Simulation summary

| formula | space group | case | functional | result |
|---|---|---|---|---|
| (001)-oriented alpha-distrontium divanadate surface | P-1 | O termination above SrO3 and, on the other side, O termination above O and SrO2 | DFT (r2SCAN) | average surface energy 0.47 J/m^2; height of occupied surface states above the valence-band maximum (VBM) 0.24 eV; empty surface state depth below EC 0.17 eV; mean tensile surface stress τ (in-plane average) 0.5 N/m |
| w-BN | P63mc | (21-30) surface, ending in BN over BN, from the bulk band edges | DFT (r2SCAN) | ionization potential (IP) 6.65 eV |
| Ba3Bi2Se6 | C2/m | (010) surface, ending in Ba3Bi2Se6 over Ba3Bi2Se6 | r2SCAN+rVV10 | surface energy per unit area 0.60 J/m^2 |
| niobium trisulphide-I | - | nitrogen substitutional on sulfur (N_S), lattice site 2i, frac. coords [0.04, 0.13, 0.84] | r2SCAN+rVV10 with HSE06 band edges | no. of unpaired electrons for defect charge +1 0.00; no. of unpaired electrons for defect charge 0 1; no. of unpaired electrons for defect charge -1 0.00 |